DFT results

compound & case & functional & mean bond length of O [Å] \\
\hline
monoclinic P21/c ZrO$_{2}$ co-doped with La (6.25%) and Mo (3.12%) on the cation sublattice & cell and ions relaxed to zero stress, single Zr$_{29}$La$_{2}$MoO$_{64}$ SQS cell & r²SCAN+rVV10 & 2.139 \\